First-principles data

Task: estimate the VASP (PBEsol with hybrid band edges) result for aluminum-doped 4H-SiC with a doping concentration of 10^18.5 cm⁻³, grown at 1700 °C and anion share 0.8.
Answer: log10 of the hole concentration in cm⁻³ 16.24, base-10 logarithm of the compensating charge per cubic centimeter 14.47, solid solubility as log10(atoms/cm³) 19.60 and thermodynamic supersaturation -0.771 eV